DFT results

crystal & symmetry & case & method & remark & average nearest-neighbor outward relaxation at the defect site [Å] & maximum host-atom displacement Δr$_{max}$ [Å] \\
\hline
Ba$_{2}$Rh$_{5}$Ge$_{4}$ & Fmmm, no. 69 & neutral missing barium atom, periodic cell with 33 atoms & r2SCAN & - & -0.048 & 0.514 \\
RhCo$_{2}$Ni$_{3}$Al$_{6}$ & Amm2, no. 38 & neutral antisite cobalt on the aluminum sublattice (next to 6 Al, 4 Co, 2 Ni and 2 Rh), periodic cell with 24 atoms & r2SCAN & - & -0.006 & 0.048 \\
PtSeTe & P2$_{1}$/m, no. 11 & neutral missing selenium atom, periodic cell with 24 atoms & PBEsol & - & 0.045 & 0.099 \\
LaMnF$_{5}$ & C2/c, no. 15 & neutral missing fluorine atom (next to 1 La and 1 Mn), periodic cell with 28 atoms & HSE06 & not the ground state & -0.092 & 0.136 \\
Ba2AgZn3In4 & P-4m2 & neutral In-on-Zn antisite (5-fold site), 30-atom cell & r2SCAN & - & 0.143 & 0.327 \\
GaB$_{4}$P$_{4}$Sb & Imm2, no. 44 & neutral missing boron atom (site 2 of 4), periodic cell with 50 atoms & r2SCAN & - & -0.068 & 0.265 \\
Ti3SiO8 & Cm & neutral O vacancy (site 6 of 8), 36-atom cell & r2SCAN & - & 0.397 & 0.529 \\
Y$_{5}$Hf$_{3}$N$_{8}$ & R$\bar{3}$m, no. 166 & neutral missing nitrogen atom (next to 3 Hf and 3 Y), periodic cell with 32 atoms & r2SCAN & - & 0.056 & 0.076 \\
Hf$_{2}$Zr$_{2}$C$_{3}$ & P$\bar{1}$, no. 2 & neutral missing carbon atom (next to 4 Hf and 2 Zr), periodic cell with 28 atoms & r2SCAN & - & 0.080 & 0.093 \\
Ga$_{3}$Al$_{3}$AsSb$_{5}$ & Pm, no. 6 & neutral antisite antimony on the aluminum sublattice (next to 1 As and 3 Sb), periodic cell with 24 atoms & PBEsol & - & 0.241 & 0.284 \\
Al$_{2}$S$_{3}$ & I4$_{1}$md, no. 109 & neutral antisite aluminum on the sulfur sublattice (2-fold site), periodic cell with 40 atoms & HSE06 & - & 0.094 & 0.187 \\
Na$_{2}$LiTaS$_{4}$ & P$\bar{4}$2m, no. 111 & neutral antisite tantalum on the lithium sublattice, periodic cell with 32 atoms & r2SCAN & - & -0.140 & 0.227 \\
In3Ga3N4As2 & Cm & neutral In vacancy (next to 1 As and 3 N), 36-atom cell & r2SCAN & - & -0.029 & 2.651 \\
SrAu$_{4}$Zn$_{6}$ & P$\bar{6}$m2, no. 187 & neutral antisite zinc on the gold sublattice (8-fold site), periodic cell with 33 atoms & r2SCAN & - & -0.038 & 0.103 \\
Zr$_{8}$N$_{7}$ & C2/m, no. 12 & neutral missing nitrogen atom (site 2 of 4), periodic cell with 30 atoms & r2SCAN & - & 0.049 & 0.057 \\
Ga$_{6}$PAs$_{2}$Sb$_{3}$ & Cm, no. 8 & neutral missing gallium atom (next to 2 As and 2 Sb), periodic cell with 36 atoms & r2SCAN & - & -0.227 & 0.352 \\
Cu$_{2}$Ti$_{3}$CrS$_{8}$ & R$\bar{3}$m, no. 166 & neutral antisite chromium on the titanium sublattice, periodic cell with 28 atoms & r2SCAN & not the ground state & -0.026 & 0.041 \\
NbHfO4 & P-421m & neutral Nb vacancy, calculated in a cell of 24 atoms & r2SCAN & - & 0.179 & 0.305 \\
Cu$_{2}$Cr$_{3}$AsS$_{8}$ & R$\bar{3}$m, no. 166 & neutral antisite arsenic on the chromium sublattice, periodic cell with 28 atoms & PBEsol & - & 0.082 & 0.105 \\
Au$_{6}$In$_{2}$Sn & C2/m, no. 12 & neutral antisite indium on the gold sublattice (next to 5 Au, 4 In and 1 Sn), periodic cell with 27 atoms & PBEsol & - & 0.045 & 0.254 \\
CaSn$_{4}$Se$_{5}$ & Immm, no. 71 & neutral missing selenium atom (site 1 of 3), periodic cell with 30 atoms & r2SCAN & - & -0.095 & 0.205 \\
Cd4SSeTe2 & Pmm2 & neutral selenium antisite on the tellurium site (Se_{Te}), calculated in a cell of 32 atoms & PBEsol & - & -0.129 & 0.138 \\
Sc3Pt2Zn9 & C2/m & neutral Pt vacancy, 28-atom cell & r2SCAN & - & -0.016 & 0.308 \\
Ta$_{2}$W$_{2}$MoRu$_{5}$ & P2/m, no. 10 & neutral missing tantalum atom, periodic cell with 30 atoms & r2SCAN & - & -0.012 & 0.130 \\